Ti4ZrV3C4 (R3m, no. 160)
functional: DFT (PBEsol)
elastic constant C33: 320.1 GPa
elastic constant C44: 59.27 GPa
Poisson's ratio (Hill average): 0.365
longitudinal speed of sound in a polycrystal: 6.424 km/s
transverse speed of sound in a polycrystal: 2.960 km/s
elastic Debye temperature: 427.4 K

MgFe2SiP (I4mm, no. 107)
functional: DFT (PBEsol)
elastic constant C33: 262.9 GPa
elastic constant C44: 40.66 GPa
Poisson's ratio (Hill average): 0.323
longitudinal speed of sound in a polycrystal: 7.029 km/s
transverse speed of sound in a polycrystal: 3.594 km/s
elastic Debye temperature: 508.7 K

Mg3Rh2PdIn3 (P-62m, no. 189)
functional: DFT (PBEsol)
elastic constant C33: 131.8 GPa
elastic constant C44: 43.39 GPa
Poisson's ratio (Hill average): 0.322
longitudinal speed of sound in a polycrystal: 4.535 km/s
transverse speed of sound in a polycrystal: 2.323 km/s
elastic Debye temperature: 298.9 K

Sc3Si5 (P-62m)
functional: DFT (PBEsol)
elastic constant C33: 181.6 GPa
elastic constant C44: 92.93 GPa
Poisson's ratio (Hill average): 0.199
longitudinal speed of sound in a polycrystal: 7.844 km/s
transverse speed of sound in a polycrystal: 4.809 km/s
elastic Debye temperature: 623.4 K

Ti4ZnSiC2 (P-6m2)
functional: DFT (PBEsol)
elastic constant C33: 276.2 GPa
elastic constant C44: 85.56 GPa
Poisson's ratio (Hill average): 0.233
longitudinal speed of sound in a polycrystal: 7.576 km/s
transverse speed of sound in a polycrystal: 4.471 km/s
elastic Debye temperature: 627.4 K

CaHfSb (P4/nmm, no. 129)
functional: HSE06 hybrid DFT
elastic constant C33: 115.8 GPa
elastic constant C44: 38.60 GPa
Poisson's ratio (Hill average): 0.240
longitudinal speed of sound in a polycrystal: 4.118 km/s
transverse speed of sound in a polycrystal: 2.408 km/s
elastic Debye temperature: 267.5 K

Hf4Pd (I4/mmm, no. 139)
functional: DFT (PBEsol)
elastic constant C33: 131.4 GPa
elastic constant C44: 75.74 GPa
Poisson's ratio (Hill average): 0.329
longitudinal speed of sound in a polycrystal: 3.695 km/s
transverse speed of sound in a polycrystal: 1.867 km/s
elastic Debye temperature: 229.7 K

Ti2AlSb3 (P-4m2)
functional: DFT (PBEsol)
elastic constant C33: 198.0 GPa
elastic constant C44: 71.41 GPa
Drude plasma energy (mean over directions): 3.349 eV
Drude plasma energy (in the basal plane): 3.943 eV
Drude plasma energy (along c): 1.594 eV
resistivity times mean free path, ρλ (mean over directions): 20.52 10⁻¹⁶ Ω m²

RhAu2Zn4 (I4/mmm, no. 139)
functional: DFT (PBEsol)
elastic constant C33: 187.7 GPa
elastic constant C44: 60.53 GPa
Poisson's ratio (Hill average): 0.332
longitudinal speed of sound in a polycrystal: 4.260 km/s
transverse speed of sound in a polycrystal: 2.135 km/s
elastic Debye temperature: 284.4 K

PbSi7 (R3, no. 146)
functional: r2SCAN meta-GGA
elastic constant C33: 142.7 GPa
elastic constant C44: 62.70 GPa
Poisson's ratio (Hill average): 0.196
longitudinal speed of sound in a polycrystal: 6.072 km/s
transverse speed of sound in a polycrystal: 3.733 km/s
elastic Debye temperature: 451.0 K

Ca2IrAgC (P4/mmm)
functional: HSE06 hybrid DFT
elastic constant C33: 424.6 GPa
elastic constant C44: 24.02 GPa
Poisson's ratio (Hill average): 0.265
longitudinal speed of sound in a polycrystal: 4.638 km/s
transverse speed of sound in a polycrystal: 2.625 km/s
elastic Debye temperature: 317.8 K

Ba2TaO4 (I4/mmm)
functional: DFT (PBEsol)
elastic constant C33: 214.9 GPa
elastic constant C44: 39.31 GPa
Poisson's ratio (Hill average): 0.304
longitudinal speed of sound in a polycrystal: 5.120 km/s
transverse speed of sound in a polycrystal: 2.719 km/s
elastic Debye temperature: 361.6 K

Zr2VW (R-3m, no. 166)
functional: r2SCAN meta-GGA
elastic constant C33: 190.6 GPa
elastic constant C44: 41.96 GPa
highest zone-centre vibration of the computed cell: 205.3 cm⁻¹
largest spin moment on one atom: 2.493 μB
Poisson's ratio (Hill average): 0.365
longitudinal speed of sound in a polycrystal: 4.585 km/s

Hf3In3Al2 (P-62m)
functional: HSE06 hybrid DFT
elastic constant C33: 180.6 GPa
elastic constant C44: 100.4 GPa
Poisson's ratio (Hill average): 0.240
longitudinal speed of sound in a polycrystal: 4.393 km/s
transverse speed of sound in a polycrystal: 2.569 km/s
elastic Debye temperature: 309.4 K

CdAs2 (I4122), at 3 GPa
functional: DFT (PBEsol)
elastic constant C33: 111.4 GPa
elastic constant C44: 35.12 GPa
Poisson's ratio (Hill average): 0.358

Co4PtAl5 (P4/mmm, no. 123)
functional: DFT (PBEsol)
elastic constant C33: 272.8 GPa
elastic constant C44: 126.8 GPa
Poisson's ratio (Hill average): 0.264
longitudinal speed of sound in a polycrystal: 6.585 km/s
transverse speed of sound in a polycrystal: 3.731 km/s
elastic Debye temperature: 541.5 K

HfRuCoP2 (I-4m2, no. 119)
functional: DFT (PBEsol)
elastic constant C33: 386.6 GPa
elastic constant C44: 72.40 GPa
Drude plasma energy (mean over directions): 4.669 eV
Drude plasma energy (in the basal plane): 3.970 eV
Drude plasma energy (along c): 5.821 eV
resistivity times mean free path, ρλ (mean over directions): 12.30 10⁻¹⁶ Ω m²

Cd2Zn4S5Se (R3m, no. 160)
functional: DFT (PBEsol)
elastic constant C33: 128.2 GPa
elastic constant C44: 21.62 GPa
Poisson's ratio (Hill average): 0.334
longitudinal speed of sound in a polycrystal: 4.695 km/s
transverse speed of sound in a polycrystal: 2.346 km/s
elastic Debye temperature: 281.9 K

Ta3W2Ru (P4/mmm)
functional: DFT (PBEsol)
elastic constant C33: 440.9 GPa
elastic constant C44: 87.42 GPa
Drude plasma energy (mean over directions): 5.373 eV
Drude plasma energy (in the basal plane): 5.567 eV
Drude plasma energy (along c): 4.963 eV
resistivity times mean free path, ρλ (mean over directions): 10.82 10⁻¹⁶ Ω m²

Mg2HfZn3 (P4/mmm, no. 123)
functional: DFT (PBEsol)
elastic constant C33: 96.04 GPa
elastic constant C44: 71.42 GPa
Poisson's ratio (Hill average): 0.246
longitudinal speed of sound in a polycrystal: 4.393 km/s
transverse speed of sound in a polycrystal: 2.551 km/s
elastic Debye temperature: 327.3 K

SrAgAl6 (P4/mmm, no. 123)
functional: DFT (PBEsol)
elastic constant C33: 110.4 GPa
elastic constant C44: 42.51 GPa
Poisson's ratio (Hill average): 0.282
longitudinal speed of sound in a polycrystal: 5.564 km/s
transverse speed of sound in a polycrystal: 3.067 km/s
elastic Debye temperature: 372.6 K

WMoPt4 (P4/mmm)
functional: HSE06 hybrid DFT
elastic constant C33: 442.7 GPa
elastic constant C44: 117.0 GPa
Poisson's ratio (Hill average): 0.305
longitudinal speed of sound in a polycrystal: 4.839 km/s
transverse speed of sound in a polycrystal: 2.562 km/s
elastic Debye temperature: 345.0 K

Ga5B3Sb8 (R3m, no. 160)
functional: DFT (PBEsol)
elastic constant C33: 145.0 GPa
elastic constant C44: 35.76 GPa
Poisson's ratio (Hill average): 0.246
Vickers hardness (empirical estimate): 5.883 GPa
longitudinal speed of sound in a polycrystal: 4.475 km/s
transverse speed of sound in a polycrystal: 2.597 km/s

ScAg2InO4 (P-3m1, no. 164)
functional: DFT (PBEsol)
elastic constant C33: 338.0 GPa
elastic constant C44: 12.14 GPa
Poisson's ratio (Hill average): 0.375

V4RhAu3 (I4/mmm)
functional: DFT (PBEsol)
elastic constant C33: 333.2 GPa
elastic constant C44: 139.5 GPa
Poisson's ratio (Hill average): 0.291
longitudinal speed of sound in a polycrystal: 5.298 km/s
transverse speed of sound in a polycrystal: 2.876 km/s
elastic Debye temperature: 393.0 K

Cs2CdCl3I (I4mm, no. 107)
functional: DFT-LDA
elastic constant C33: 35.92 GPa
elastic constant C44: 2.15 GPa
Poisson's ratio (Hill average): 0.357
longitudinal speed of sound in a polycrystal: 2.702 km/s
transverse speed of sound in a polycrystal: 1.274 km/s
elastic Debye temperature: 131.7 K

SrZnSn (P6_3/mmc, no. 194)
functional: DFT (PBEsol)
elastic constant C33: 44.43 GPa
elastic constant C44: 31.27 GPa
Drude plasma energy (mean over directions): 1.663 eV
Drude plasma energy (in the basal plane): 1.934 eV
Drude plasma energy (along c): 0.901 eV
resistivity times mean free path, ρλ (mean over directions): 90.84 10⁻¹⁶ Ω m²

CaAgPtGe2 (I-4m2)
functional: DFT (PBEsol)
elastic constant C33: 149.8 GPa
elastic constant C44: 34.56 GPa
Drude plasma energy (mean over directions): 5.318 eV
Drude plasma energy (in the basal plane): 4.948 eV
Drude plasma energy (along c): 5.990 eV
resistivity times mean free path, ρλ (mean over directions): 12.74 10⁻¹⁶ Ω m²

Pt3Se4Te2 (P-3m1, no. 164)
functional: rVV10
elastic constant C33: 40.45 GPa
elastic constant C44: 22.78 GPa
Poisson's ratio (Hill average): 0.278

CaMoB4 (P6/mmm, no. 191)
functional: HSE06 hybrid DFT
elastic constant C33: 382.5 GPa
elastic constant C44: 180.2 GPa
Poisson's ratio (Hill average): 0.128
longitudinal speed of sound in a polycrystal: 9.763 km/s
transverse speed of sound in a polycrystal: 6.375 km/s
elastic Debye temperature: 968.1 K

VAu5 (P4/mmm)
functional: DFT (PBEsol)
remark: not the ground state; doubtful
elastic constant C33: 207.1 GPa
elastic constant C44: 43.78 GPa
Poisson's ratio (Hill average): 0.410
longitudinal speed of sound in a polycrystal: 3.589 km/s
transverse speed of sound in a polycrystal: 1.404 km/s
elastic Debye temperature: 186.8 K

Zr2RuSi2 (P4/mbm, no. 127)
functional: DFT (PBEsol)
elastic constant C33: 263.7 GPa
elastic constant C44: 123.6 GPa
Poisson's ratio (Hill average): 0.280
longitudinal speed of sound in a polycrystal: 6.655 km/s
transverse speed of sound in a polycrystal: 3.679 km/s
elastic Debye temperature: 481.0 K